Calculated properties

formula, symmetry, system, functional, remark, result
Hf3Se, Cmcm, -, DFT-PBEsol, -, softest optical mode frequency at q = 0 (negative if unstable) 70.78 cm⁻¹
rhombohedral Lu6TeO12, R-3, -, DFT-HSE06, -, softest optical mode frequency at q = 0 (negative if unstable) 85.54 cm⁻¹
hexagonal close-packed Ti, -, -, MACE-MPA-0 (machine-learned potential), -, softest optical mode frequency at q = 0 (negative if unstable) 111.3 cm⁻¹
rhombohedral Na2Li2SrP2, R-3m, -, DFT-PBEsol, -, softest optical mode frequency at q = 0 (negative if unstable) 105.1 cm⁻¹
triclinic Cs2Bi2O5, P1, "uniaxial strain ∥ [100]: -2.25%, transverse dimensions constant", DFT-PBEsol, -, softest optical mode frequency at q = 0 (negative if unstable) 35.49 cm⁻¹; average ε∞ 4.215; long-wavelength index of refraction (isotropic average) 2.053
rhombohedral SbN9, R-3, under an applied pressure of 8 GPa, HSE06+D3(BJ), -, softest optical mode frequency at q = 0 (negative if unstable) 82.70 cm⁻¹
rhombohedral Ag3AuSe2, R32, "ε_[11-20] = -2%, uniaxial", DFT-PBEsol, -, softest optical mode frequency at q = 0 (negative if unstable) 55.34 cm⁻¹
orthorhombic Cu2CdHfSe2Te2, Fmm2, "(001) biaxial strain, ε∥ = +1%, ε⊥ = 0", DFT-r2SCAN, -, softest optical mode frequency at q = 0 (negative if unstable) 43.05 cm⁻¹
monoclinic HgCd2STe2, C2, -, DFT-PBEsol, -, softest optical mode frequency at q = 0 (negative if unstable) 29.33 cm⁻¹
Pb5S2Se2Te, R3m, -, PET-OMat-S (machine-learned potential), -, softest optical mode frequency at q = 0 (negative if unstable) 13.64 cm⁻¹
tetragonal GaAl4N5, I-4, under an applied pressure of 5 GPa, DFT-PBEsol, -, "softest optical mode frequency at q = 0 (negative if unstable) 248.4 cm⁻¹; average lattice thermal conductivity at 300 K 105.7 W/m·K; κ_lat ⊥ c at 300 K 108.6 W/m·K; lattice thermal conductivity κL along c at 300 K 99.99 W/m·K; mean phonon thermal conductivity κph at 300 K, excluding phonon-isotope scattering 109.5 W/m·K"
tetragonal Ti2N2O, I4/mmm, -, DFT (LDA), -, softest optical mode frequency at q = 0 (negative if unstable) 201.8 cm⁻¹
orthorhombic Hf5Al, Cmmm, -, DFT-HSE06, -, softest optical mode frequency at q = 0 (negative if unstable) 93.11 cm⁻¹
cubic IrRhZnAl, F-43m, "biaxial ε∥ = -1.6%, (110) plane", SevenNet-l3i5 (machine-learned potential), -, softest optical mode frequency at q = 0 (negative if unstable) 151.4 cm⁻¹
tetragonal AgAl3P2Te2, P-4m2, -, PET-MAD-S 1.6 (machine-learned potential), -, "softest optical mode frequency at q = 0 (negative if unstable) 33.09 cm⁻¹; average lattice thermal conductivity at 300 K 3.325 W/m·K; κ_lat ⊥ c at 300 K 4.501 W/m·K; lattice thermal conductivity κL along c at 300 K 0.971 W/m·K; mean phonon thermal conductivity κph at 300 K, excluding phonon-isotope scattering 3.347 W/m·K"
monoclinic RbAgF5, C2/m, -, DFT-r2SCAN, -, softest optical mode frequency at q = 0 (negative if unstable) 79.25 cm⁻¹
cubic Rh3Ga, Pm-3m, -, DFT (LDA), -, softest optical mode frequency at q = 0 (negative if unstable) 143.0 cm⁻¹
tetragonal BaAg2GaGe, I-4m2, -, DFT-PBEsol, -, softest optical mode frequency at q = 0 (negative if unstable) 46.25 cm⁻¹
MgAg2GeSe4, I-4, "+1.6% uniaxial strain along [100], other dimensions held", DFT-HSE06, -, softest optical mode frequency at q = 0 (negative if unstable) 29.23 cm⁻¹
tetragonal In4GeSb2Se, I-42m, with the lattice vectors of In4GeSb2Te, DFT-r2SCAN, -, softest optical mode frequency at q = 0 (negative if unstable) 45.25 cm⁻¹
tetragonal Ti2Co, I4/mmm, under an applied pressure of 4 GPa, HISS, -, softest optical mode frequency at q = 0 (negative if unstable) 246.3 cm⁻¹
MgCd2S2Te, P3m1, -, DFT-PBEsol, -, softest optical mode frequency at q = 0 (negative if unstable) 31.68 cm⁻¹
orthorhombic La2NiZnSi2, Pmm2, -, PET-OMat-S (machine-learned potential), -, softest optical mode frequency at q = 0 (negative if unstable) 76.94 cm⁻¹
orthorhombic AtF3, Cmcm, -, PET-MAD-S 1.6+D3(BJ) (machine-learned potential), doubtful: it relaxed to a cell whose proportions differ from the given one's by over 8%, softest optical mode frequency at q = 0 (negative if unstable) -89.69 cm⁻¹